[LAK on r2SCAN geometries] amorphous multicomponent oxide with In, Ga and Zn cations in a mole ratio of 3:1:1, In atom (bonded to 6 O; 2.58 Å from the defect) at interstitial H (charge +1; as a hydroxyl; nearest metals In at 2.6 Å, In at 2.6 Å, In at 2.6 Å, Ga at 2.7 Å and In at 2.8 Å) (remark: such values missed their lab check, which had only other elements; a learned potential made the glass; includes a lasting rearrangement of the glass): ¹¹⁵In quadrupole coupling C_Q (eQV_zz/h) = 161 MHz
[rev-vdW-DF2] tin replacing one silicon atom in the topmost atomic plane of the nickel/silicon-terminated (010) surface of NiSi, indexed with b < a < c (remark: this method missed its lab check on pure metals): substitution energy referenced to solid α-Sn and solid Si = -0.49 eV, E_segr from a like site at 5.0 Å depth to this site (negative if exothermic) = -1.80 eV
[rev-vdW-DF2//r2SCAN+rVV10] NH2/NH-terminated β-Si3N4(0001) (6.0 NH2/nm², 6.0 NH/nm²), etch step (*N)2(*NH)Hf(NH2) + HCl(g) → (*N)2(*NH)HfCl + NH3(g) (HCl replacing NH2; Hf in place of the reacting Si atom; the site also has a dative bond to *NH), 1.50 nm² supercell (remark: r2SCAN+rVV10 missed its lab check on barriers; a barrierless path may exist; a higher saddle may lie on the way; the saddle covers only a later part of the step; the saddle may be that of another motion): Ea from the start of the path = 0.33 eV, transition-state energy relative to the separated reactants = -1.49 eV, overall reaction barrier, taken as the greatest climb from any state to a later one on the energy profile including desorption = 0.42 eV
[PBEsol on HSE06 geometries] amorphous HfO2 on amorphous Al2O3, O vacancy (charge -2; 0.5 Å into the amorphous HfO2 from the interface; nearest its centre are Al at 1.7 Å, Hf at 1.8 Å and Hf at 2.3 Å) in a stack (remark: atoms' shifts narrowly missed their lab check; one small model of the interface; includes a wider rearrangement of the stack): defect-induced O 1s BE shift in the initial-state approximation (one atom, 3.5 Å from the defect center) = -0.19 eV, defect-induced O 1s core-level binding energy shift (initial-state approximation, single atom at 3.7 Å from the defect centre, lower-valued of 2 groups there) = -0.18 eV, initial-state ΔBE(O 1s) due to the defect (single atom, higher ΔBE of 2 site types 3.7 Å from defect center) = -0.11 eV, defect-induced O 1s BE shift in the initial-state approximation (one atom, 3.8 Å from the defect center) = -0.45 eV, defect-induced Hf 4f BE shift in the initial-state approximation (one atom, 3.9 Å from the defect center) = -0.21 eV
[r2SCAN+rVV10 on rescaled r2SCAN geometries] Nb4N3 (I4/mmm), Cl trapped at a vacancy of Nb, the lowest of the inequivalent Nb sites, Cl next to 5 Nb and 8 N, including the vacancy's formation, Cl taken from HCl with release of H2, removed Nb referred to the pure element (remark: not checked against measurements): heat of solution without zero-point correction = 2.33 eV, zero-point-corrected dissolution energy (zero-point term from r²SCAN) = 2.33 eV
[PBEsol on r2SCAN+rVV10 geometries] (111)-oriented polar orthorhombic HfO2 (space group Pca2_1) between short-circuited (0001)-oriented ruthenium electrodes, 6 cation planes thick, hcp Ru strained to fit the film, abrupt single-domain model, polarization counted from cubic fluorite, with 1/2 F added for each outermost cation at its top interface, polarized toward the top interface (remark: the same calculation in HSE06 missed its lab check): φBn at the interface where P points from the electrode into the film = 1.89 eV, φBn at the interface where P points from the film into the electrode = 1.97 eV, hole SBH at the interface on the tail side of the polarization vector = 2.53 eV, p-type Schottky barrier with polarisation pointing towards the interface = 2.46 eV
[r2SCAN with a full core hole] amorphous multicomponent oxide with In, Ga and Zn cations in a mole ratio of 1:3:6, O atom (neighbours Ga at 1.85 Å (which has 4 O), Zn at 1.97 Å (3 O), Zn at 2.04 Å (5 O), Zn at 2.21 Å (4 O); 2.92 Å from the defect) at an O vacancy (charge 0; the missing O was bonded to 1 Ga and 3 Zn; nearest metals Ga at 1.6 Å, Zn at 1.6 Å, Zn at 2.1 Å, Zn at 2.4 Å and Ga at 3.4 Å) (remark: such values missed their lab check; a learned potential made the glass): O K-edge absorption onset shift relative to the same atom without the defect = -0.10 eV, shift of the intensity-weighted mean energy of the O K-edge absorption vs. the same atom with the defect absent = 0.19 eV
[G0W0@ωB97X-D3(BJ)//ωB97X-D3(BJ)] gaseous BMeBr, name: bromo(methyl)boron (remark: not checked against measurements): EB of occupied level 1 (numbered from the HOMO, degenerate levels grouped) = 8.2 eV, EB of occupied level 2 (numbered from the HOMO, degenerate levels grouped) = 11.2 eV, EB of occupied level 3 (numbered from the HOMO, degenerate levels grouped) = 11.6 eV, EB of occupied level 4 (numbered from the HOMO, degenerate levels grouped) = 11.6 eV, EB of occupied level 5 (numbered from the HOMO, degenerate levels grouped) = 12.9 eV, EB of occupied level 6 (numbered from the HOMO, degenerate levels grouped) = 13.3 eV
[a collision-limit estimate on CCSD(T)//PBE0-D3(BJ)] gas-phase reaction ZnMe(O2CH) → ZnMe + O2CH (remark: not checked against measurements; a large T1 diagnostic; the program warned about an electronic state): log10(k∞,max/s⁻¹) at 200 °C = -33.7, log10(k∞,max/s⁻¹) at 300 °C = -24.6, log10(k∞,max/s⁻¹) at 400 °C = -18.2
[HISS] interstitial carbon near the 4H-SiC(0001)/Al2O3 interface, 0.7 Å into the amorphous Al2O3 from interface 1, the Si face, (0001), of 4H-SiC against Al2O3, bonded to 1 C + 3 Si at charge +2, bonded to 4 Si at charge -2, Fermi level at the VBM of 4H-SiC, against graphite (remark: one site in one model; includes a wider rearrangement of the stack; the defect moves or rebonds away from this site; not converged with the cell's size; not checked against measurements): defect formation energy in charge state -1 = 7.29 eV, defect formation energy in charge state -2 = 8.66 eV
[r2SCAN+rVV10//rev-vdW-DF2] H2O adsorbed on the MeCp-precovered Rh(111) surface (1.9 MeCp/nm²), 1.57 nm² surface supercell (remark: the same calculation in rev-vdW-DF2 missed its lab check on clean surfaces; the slab's lower magnetic state isn't used; the clean surface's cell may differ in width; it binds differently on the clean surface): ΔE_ads relative to the clean surface (positive = weaker adsorption) = 0.16 eV
[PBE0-D3(BJ) on r2SCAN+rVV10 geometries] amorphous La2Si2O7, reaction Si-O + H2S → Si-SH + H-O of one molecule with one Si-O bond, at one 1.65 Å bond picked for a low transition state, with the attacked Si bonded to 4 O, and the leaving O to 1 Si and 2 La at angles of 96° and 108° to the bond (remark: a learned potential made the glass; the molecule falls apart with no barrier; the attacked bond doesn't fully break): calculated HOMO–LUMO gap of the product cell at Γ = 5.91 eV
[ωB97M-V/C-PCM//B3LYP-D4] the aqueous cleavage of the Si-H bond of Si-H at a corner of a ten-atom cage cut from silicon and capped with H, as on a (111) face (a cluster model of silicon) by F⁻ with NH4⁺, 3 further explicit waters, etchant at 1 mol/L, its parts already together, an alternative to the lowest path found, associative path (remark: this method missed its lab check; rough, as a constrained structure stands in for a saddle): Gibbs free energy of activation ΔG‡ at 25 °C for the greatest climb from the reactants or any previously reached minimum = 143.7 kJ/mol
[DFT-PBEsol] α-cristobalite SiO2(101) with 4.9 single silanols per nm², band of the Si-Cl stretch of Cl bonded to Si (one mode per cell) at the reacting site after the step O-H* + SiMe3Cl → O-SiMe2Cl* + CH4, 1.6 nm² cell (remark: not checked against measurements; the product may have lower forms; less sure, as it couples to atoms that were held; rough, from few k-points): sum of the two in-plane components of the infrared intensity per cell = 61 km/mol
[DD-PBE0] F on O's site in amorphous InGaZnO4, at an O site originally bonded to Ga at 1.83 Å, Zn at 1.93 Å, Zn at 1.96 Å (remark: a learned potential made the glass; not checked against measurements; one site in one model; one of its charges may have a lower form; the ion has left its site, so it's more like an interstitial near a neutral vacancy; includes a lasting rearrangement of the glass): (−/+) defect level below the bottom of the conduction band = -0.63 eV
[DD-PBE0 on HSE06 geometries] monoclinic hafnium oxide (P21/c), Os_{Hf}, charge +2, spin 1, about C1 symmetry, nucleus: Hf with 7 O at 2.02 to 2.23 Å, 3.44 Å from the atom with the most spin: spin-up minus spin-down electron count in the atom's Voronoi cell = 0.004 electrons
[PBE0-D3(BJ)//ωB97X-D3(BJ)] reaction of WBr4I with HI to form WBr3I2 and HBr in the gas phase (remark: the same calculation in ωB97M-V missed its lab check on activation energies; strong spin-orbit coupling is left out): activation enthalpy at 298 K relative to the separated reactants on the doublet surface = 2.1 kJ/mol
[r2SCAN+rVV10] bare buckled-dimer Ge(100)-p(2×2) surface, band of the rock of CH3 bonded to C (mixed with the skeletal bend at N bonded to two C and Hf; skeletal bend at Hf bonded to two Ge and three N; the 3rd highest in wavenumber of 3 such; one mode per cell) at the reacting site after the step Hf(NEtMe)4 → Hf(NEtMe)3* + NEtMe*, 1.3 nm² supercell (remark: not checked against measurements; the product may have lower forms): infrared band strength per cell for out-of-plane polarisation = 5.2 km/mol
[rev-vdW-DF2] SiF4 on an otherwise clean Ta(110) surface, coverage 0.81 per nm², reacted: split into SiF3 (on Ta) and F (on Ta), 1 Si-F bond opened (remark: the same calculation in r2SCAN+rVV10 missed its lab check; other products may be lower): reactive adsorption energy E_ads vs. gas-phase adsorbate (more negative = stronger binding) = -1.75 eV
[HISS] wurtzite GaN (P63mc), Li on Ga's site next to Zn on Ga's site, net spin 1 μB at charge -2 and 0 μB at charge -3 (remark: the pair isn't bound at some charges; this method missed its lab check): (3−/2−) defect level above the top of the valence band = 2.46 eV, (3−/2−) defect level below the bottom of the conduction band = 1.60 eV
[r2SCAN+rVV10] ZnO(0001) (wurtzite, hydroxylated, 5.6 bridging OH/nm²), N atom (in C8H24N4Ta; bonded to 2 C and Ta, and to Zn of the surface) of the adsorbed product of the step O-H* + Ta(NMe2)5 → O-Ta(NMe2)4* + HNMe2, θ = 0.92 nm⁻² (remark: the slab has an unscreened polarization field; the product may have lower forms): d_N-C = 1.46 angstrom, d_N-Ta = 2.38 angstrom, adsorbate–surface N–Zn bond length = 2.01 angstrom, height relative to the topmost heavy atom of the surface before adsorption = 0.9 angstrom
[r2SCAN with a full core hole] amorphous InGaO_x (In/Ga = 1/2), O atom (neighbours Ga at 1.85 Å (which has 4 O), Ga at 1.90 Å (5 O), In at 2.13 Å (6 O)), pristine structure from quench run 6, 1 eV line broadening, absolute energy scale set by the measured peak of ZnO (remark: such values missed their lab check; a learned potential made the glass): onset energy of the oxygen K-edge NEXAFS spectrum at the 0.25 Mb level = 532.46 eV, centre of gravity of the oxygen K-edge X-ray absorption spectrum over 528–548 eV = 538.67 eV, energy position of peak 1 of 3 in the O K-edge X-ray absorption near-edge structure = 534.4 eV, E_peak (O K-edge XAS, 2nd of 3 peaks) = 538.8 eV, oxygen K-edge NEXAFS peak position (3rd peak out of 3) = 541.3 eV
[PBEsol on r2SCAN geometries] niobium trialuminide (I4/mmm), Ta diffusing by the vacancy mechanism, at an Al lattice site with a paired Al vacancy, rich limits bounded by the pure elements or by spontaneously forming vacancies, no competing compounds included (remark: the same calculation in r2SCAN missed its lab check; an upper bound; diffusion in real samples may be far faster): activation energy for diffusion including vacancy formation in the niobium-rich limit = 2.56 eV, activation energy for diffusion including vacancy formation in the aluminum-rich limit = 3.13 eV
[DFT (r2SCAN)] amorphous In-Ga oxide (In:Ga = 2:1), Ga atom (bonded to 5 O; 3.54 Å from the defect) at an O vacancy holding one H (charge -1; as H on metal; the missing O was bonded to 3 In and 1 Ga; nearest metals In at 1.9 Å, Ga at 2.1 Å, In at 2.1 Å, In at 2.6 Å and In at 3.3 Å) (remark: not checked against measurements; a learned potential made the glass; the structure isn't a minimum in HSE06; it may ionize in a larger cell; metals trap two of the electrons, and in HSE06 such forms are almost never as stable as charge +1; without the cell's charged background, about 0.2 eV higher per unit of positive charge; with the core hole its sign may differ): Ga 1s binding energy shift in the initial-state approximation, relative to the Ga mean in the pristine film = -0.40 eV, initial-state contribution to the Ga 1s binding energy shift, referenced to the same atom with no defect present = -0.18 eV
[DFT (r2SCAN)] titanium disilicide (Cmcm), freestanding 1.82 nm thick membrane with (110) surface orientation, made, 32 atomic planes thick, silicon outermost on each side, initially 0.40 Å from the silicon plane beneath, conduction along [1-10] at 300 K (remark: not checked against measurements): ballistic conductance per unit width = 4.67 G₀/nm, area-normalized ballistic conductance = 0.199 ×10¹⁵ S/m², ballistic conductance per area normalized to the bulk value = 0.836, σ/σ_bulk (same constant τ) = 0.572
[DFT (r2SCAN)] Ti2CN (I41/amd), Ga migration by the vacancy mechanism, an ordered alloy, on Ti's site, paired with a vacancy of Ti (remark: this method missed its lab check): activation energy of diffusion at a fixed vacancy concentration = 4.02 eV
[r2SCAN+rVV10] antipolar orthorhombic (Pbca) Hf0.5Zr0.5O2 doped with 6.25 cat.% Er, charge-compensated by oxygen vacancies on 1.56% of the O sites, film constrained in plane to the (001) net of the polar phase, biaxially strained by +2%, own lowest-energy orientation, alloy modeled by one Hf15Zr15Er2O63 SQS (remark: not checked against measurements): shortest edge length of the pseudo-cubic unit cell = 4.953 angstrom, intermediate pseudocubic lattice constant = 5.156 angstrom, longest pseudocubic axis = 5.366 angstrom
[r2SCAN+rVV10] Si(100)-(2×1), with one OH and one H on each dimer, and every OH on the same side of the row, reaction O-H* + Ti(NMe2)4 → O-Ti(NMe2)3* + HNMe2 (first ligand exchange), 1.18 nm² cell (remark: this method missed its lab check on barriers): activation energy Ea measured from the adsorbed state = 0.00 eV, transition-state energy relative to the separated reactants = -1.01 eV, reverse energy barrier from the product state before desorption = 1.08 eV, overall barrier for reaction and desorption, taken as the largest uphill energy difference from any earlier to any later state = 0.66 eV
[HSE06 on r2SCAN geometries] amorphous multicomponent oxide with In, Ga and Zn cations in a mole ratio of 3:2:1, O atom (bonded to 4 In at 2.07 to 2.32 Å), quenched sample no. 3, free of defects (remark: such values missed their lab check; a learned potential made the glass): C_Q (e²qQ/h) of ¹⁷O = 2.74 MHz
[G0W0@r2SCAN + r2SCAN+rVV10 relaxation energies] Ge4SeS3 (P-1), W on Ge's site, an ordered alloy, on the 2i site with 3 S neighbours at a mean 2.44 Å (remark: spin-orbit coupling matters here, and is left out; less sure for a partly filled d or f shell; not converged with the cell's size; not checked against measurements): (2−/−) defect level above the top of the valence band = 1.31 eV
[DFT (r2SCAN)] amorphous multicomponent oxide with In, Ga and Zn cations in a mole ratio of 1:2:1, In atom (bonded to 6 O; 3.68 Å from the defect) at interstitial H (charge -1; as H on metal; nearest metals Ga at 1.5 Å, Ga at 2.6 Å, Ga at 2.8 Å, Ga at 3.4 Å and Zn at 3.4 Å) (remark: not checked against measurements; a learned potential made the glass; usually not the lowest form at this charge; includes a lasting rearrangement of the glass; without the cell's charged background, about 0.2 eV higher per unit of positive charge; with the core hole its sign may differ): In 1s binding energy shift in the initial-state approximation, relative to the In mean in the pristine film = -0.13 eV, initial-state contribution to the In 1s binding energy shift, referenced to the same atom with no defect present = -0.15 eV
[ωB97X-D3(BJ)] gas-phase ligand exchange TaH3Cp2 + AlCl3 → TaH2Cp2Cl + AlHCl2: entropy of activation at 298 K with respect to the free reactants (singlet channel, 1 bar standard state) = -175.7 J/(mol K), zero-point energy correction to the activation enthalpy from separated reactants (singlet pathway) = 5.3 kJ/mol